Simulation summary

- clean Cu(111) surface, (dimethylamino)dimethyl(octyl)silane adsorbed, 1.48 nm² cell: optB88-vdW//r2SCAN+rVV10 (remark: not checked against measurements; crowded by its periodic images) energy of molecular adsorption, with negative values meaning bound -1.68 eV